Calculated properties

- MgVO3 in Cmcm, #63: BEEF-vdW calculated ε(lowest unoccupied) − ε(highest occupied) 1.244 eV
- ordered Mg0.8Zn0.2S0.2Te0.4Se0.4 in P1, #1: DFT (PBEsol) calculated electronic band gap 2.1 eV
- yttrium(III) iodide in R-3, #148, 2D sheet, 1L: r2SCAN+D3(BJ) cleavage energy Ecl 0.2 J m-2
- ordered Hf0.25Zr0.75SSe in P3, #143: r2SCAN+D3(BJ) lattice parameter a 7.436 Å, c lattice constant 6.024 Å
- YbMgGe in Pnma, neutral Mg-on-Ge antisite, 24-atom cell, from the pure elements: LAK (remark: doubtful: it includes the strain energy of another functional's geometry) formation enthalpy 3.0 eV
- CoNi14Cu in Amm2, #38: BEEF-vdW N(E) within ~0.4 eV of EF 1.439 states/eV per atom, spin polarisation of the electronic states near the Fermi level -68.39 %, maximum local spin moment 1.724 Bohr magnetons
- Pb2CdSnSe4 in P2/m, #10, neutral point defect Se_{Cd}, 32 atoms per supercell: DFT (r2SCAN) mean outward relaxation of the nearest neighbours around the defect 0.141 Å, max. displacement of host atoms 0.407 Å
- Ni3Sn in P63/mmc, Lu substituting for Sn, 1 in 6: optB88-vdW N(E) within ~0.4 eV of EF 0.926 states/eV per atom
- HgZn5Se6 in P1, #1, point defect Cu_{Zn} (site 1 of 5), 1 in every 20 substituted: PBEsol+D3 (remark: doubtful: it includes the strain energy of another functional's geometry) substitutional energy 1.6 eV
- Si2CGe in Cm, #8, (010) face, 10.0 Å thin film: vdW-DF3-opt2 E_vac − E_CBM 4.4 eV
- SrCaPtAl in R3m, #160, (11-20) face, 12.9 Å thin film: r2SCAN+SOC N(E) within ~0.2 eV of EF 0.747 states/eV per atom
- TiZn3 in P63/mmc, #194, (0001) face, 6.4 Å thin film: DFT (PBEsol) electron work function 4.2 eV
- MgScCu2Ga2 in P-3m1, #164, (11-20) face, 4.2 Å thin film: DFT (PBEsol) N(E) within ~0.2 eV of EF 0.648 states/eV per atom
- cubic barium disilicide, point defect N_{Si}, 12.5% N-doped: hybrid DFT (HSE06) calculated largest gap near EF 0.251 eV, calculated ε(lowest unoccupied) − ε(highest occupied) 0.000 eV; vs experimental value: undoped BaSi2 (orthorhombic): band gap 1.3 eV (polycrystal, resistivity vs temperature)
- PtCoNiCuRu4 in I4mm, #107: SevenNet-l3i5 (machine-learned potential) volume 13 Å3/atom
- Sc2Ag2SnS6 in C2/m, #12, (010) face, 16.7 Å thin film: hybrid DFT (HSE06) calculated electronic band gap 1.6 eV
- Cu2Sn3Pb in Pn-3m, #224: PET-OMat-S (machine-learned potential) polycrystalline transverse sound velocity 1.378 km/s, Debye temperature from elastic constants 161.7 K
- ErAu4 in I4/m, #87, (110) face, 4.7 Å thin film: PET-OMat-S (machine-learned potential) surface energy σ 0.8 J m-2
- strontium zinc oxide in Pnma, #62, (010) face, 8.3 Å thin film: hybrid DFT (HSE06) ionization potential (IP) 5.0 eV
- K2NaIrBr6 in C2/m, #12: DFT (r2SCAN) calculated electronic band gap 2.1 eV
- Sc5Se4 in I4/m, #87, point defect Te_{Se}, 1 in every 12 substituted: DFT (r2SCAN) substitutional energy 0.9 eV
- GaAl4B3N8 in Cm, #8, neutral point defect Vac_{Al} (site 1 of 4), 32 atoms per supercell: EV93 (remark: doubtful: the cell, or its vacuum, may be too small for this result) M_tot per cell 0.997 Bohr magnetons, maximum local spin moment 0.493 Bohr magnetons
- La3Si2CO9F3 in Amm2: DFT (r2SCAN) volume 13 Å3/atom
- FeAg2ZnO4 in P2/m, #10, neutral point defect Vac_{Ag} (site 1 of 2), 32 atoms per supercell: hybrid DFT (HSE06) N(E) within ~0.4 eV of EF 0.147 states/eV per atom, spin polarisation of the electronic states near the Fermi level 49.33 %, M_tot per cell 9.001 Bohr magnetons, maximum local spin moment 3.353 Bohr magnetons
- MoVSe4 in Pmma, #51, point defect Cl_{Se} (next to 1 Mo and 2 V), 1 in every 16 substituted: r2SCAN+rVV10 substitutional energy -0.9 eV
- RhPd, slab cut parallel to the (0001) plane, ~9 Å slab cut parallel to {0001} of the hexagonal parent structure, with Ni occupying the outermost Pd sites: hybrid DFT (HSE06) calculated electronic band gap 0.0 eV
- HfMnO4 in P2/c, #13: DFT (PBEsol) (remark: not the ground state) hole conductivity effective mass (directional harmonic mean) 1.988 m0, Voigt–Reuss–Hill shear modulus 100.2 GPa, VRH-averaged elastic modulus E 258.7 GPa, maximum local spin moment 2.442 Bohr magnetons, Poisson's ratio (Voigt–Reuss–Hill average) 0.292, vL (polycrystal) 6.438 km/s
- zircon lutetium orthovanadate, (100) face, 10.5 Å thin film: MS-PBEl calculated minimum direct energy gap 3.293 eV; vs experimental value: bulk LuVO4 (I41/amd): band gap 3.8 eV (single crystal)
- Cs2TeI4 in I4/mmm, #139, neutral point defect Vac_{I}, 28-atom supercell, elemental reference states: DFT (r2SCAN) formation enthalpy 1.7 eV
- ZrNi2In5 in I4/mmm, #139, (100) face, 4.3 Å thin film: DFT (LDA) N(E) within ~0.2 eV of EF 0.878 states/eV per atom
- Zr5Te6 in P-3m1, #164, point defect Cl_{Te} (site 1 of 3), 1 in every 18 substituted: DFT (PBEsol) substitutional energy -0.1 eV
- 1T-silicon ditelluride in P-3m1, #164, point defect Ag_{Si}, 1 in every 9 substituted: MS-B86bl N(E) within ~0.4 eV of EF 0.392 states/eV per atom